1. Zr2Mn (space group C2/m, #12): r2SCAN (remark: With all its spins parallel, the crystal lies 10 meV per spin above this order in r2SCAN, which is far less than in the model. So its spins don't follow the model, and none of these values can be relied on) average spin moment per Mn atom including induced moments 2.79 μB
2. LiTlMnBr6 (space group P312): r2SCAN+U+rVV10 average spin moment per Mn atom including induced moments 5 μB
3. TiVNi (space group P4/nmm, #129): r2SCAN (remark: With all its spins parallel, the crystal lies 4.8 meV per spin above this order in r2SCAN, which is far less than in the model. So its spins don't follow the model, and none of these values can be relied on) average spin moment per V atom including induced moments 0.67 μB
4. Rb3NaRu2O8 (space group P-3m1): r2SCAN average spin moment per Ru atom including induced moments 2 μB
5. Hf2Co3Zn (space group R-3m, #166): r2SCAN average spin moment per Co atom including induced moments 1.1 μB
6. Mg3MnCl8 (space group R-3m, #166): r2SCAN+U+rVV10 average spin moment per Mn atom including induced moments 5 μB
7. Sr2Eu(PO4)2 (space group R-3m, #166): r2SCAN+U average spin moment per Eu atom including induced moments 6.99 μB
8. Mn(H2PO4)2·2H2O (space group P2_1/c, #14): r2SCAN+U+rVV10 average spin moment per Mn atom including induced moments 5 μB
9. 2H-TaSe2 (space group P63/mmc): r2SCAN average spin moment per Ta atom including induced moments 1.18 μB
10. BaV(SO4)2 (space group R-3, #148): r2SCAN+U average spin moment per V atom including induced moments 3 μB
11. CsCrP2Se5S2 (space group C2, #5): r2SCAN+rVV10 average spin moment per Cr atom including induced moments 3 μB
12. EuLu2Se4 (space group Pnma): r2SCAN+U average spin moment per Eu atom including induced moments 6.98 μB
13. MnTiO3 (space group C2/m, #12): r2SCAN+U average spin moment per Mn atom including induced moments 5 μB
14. ZnMnF4 (space group Cc, #9): r2SCAN+U average spin moment per Mn atom including induced moments 5 μB
15. NiAl2GeO6 (space group R3, #146): r2SCAN+U average spin moment per Ni atom including induced moments 2 μB
16. WBr2Cl2 (space group C2/m, #12): r2SCAN+U+rVV10 average spin moment per W atom including induced moments 2 μB
17. Ba2ScGeO6 (space group Fm-3m): r2SCAN average spin moment per O atom including induced moments 0.17 μB
18. LaY2Pd (space group Cmcm): r2SCAN average spin moment per La atom including induced moments 0.43 μB, average spin moment per Y atom including induced moments 0.37 μB
19. Cs2TlVF6 (space group R-3m): r2SCAN+U average spin moment per V atom including induced moments 2 μB
20. TiV2Se4 (space group C2/m, #12): r2SCAN average spin moment per V atom including induced moments 2.33 μB
21. ZnMnSnF6 (space group P-31c, #163): r2SCAN+U average spin moment per Mn atom including induced moments 5 μB
22. CrSnSbO6 (space group P-31c): r2SCAN+U average spin moment per Cr atom including induced moments 3 μB
23. ZrFeGe2 (space group P4/nmm, #129): r2SCAN average spin moment per Fe atom including induced moments 2.83 μB
24. LaAg2F8 (space group I422, #97): r2SCAN average spin moment per Ag atom including induced moments 0.50 μB